Simulation summary

MnP-type iron monophosphide was studied in vdW-DF-C09 (remark: doubtful), where its D(E) averaged from about 0.2 eV below to about 0.2 eV above EF equals 0.267 states/eV per atom.